First-principles data

r2SCAN on r2SCAN+rVV10 geometries predicts that a surface Ru atom (bonded to O and 9 Ru, and to N of the adsorbate; 0.9 Å below the adsorbate-free surface's top heavy atom; one of 2 alike) beside intact adsorbed Ti(NMe2)4 on (2×2)-O_hcp/Ru(0001) at θ_O = 0.25 (coverage 0.99 per nm²) has a ground-state partial charge on Ru from Bader analysis of 0.30 e and a Ru Bader charge (core-hole state, incl. hole charge) of 0.00 e.
r2SCAN on r2SCAN+rVV10 geometries gives a surface Ru atom (bonded to 6 Al and 4 Ru, and to 2 C of the adsorbate; 0.2 Å above the adsorbate-free surface's top heavy atom; one of 2 alike) beside intact adsorbed CpH on bare RuAl(110) (coverage 1.00 per nm²) a ground-state partial charge on Ru from Bader analysis of -1.44 e and a Ru Bader charge (core-hole state, incl. hole charge) of -1.36 e.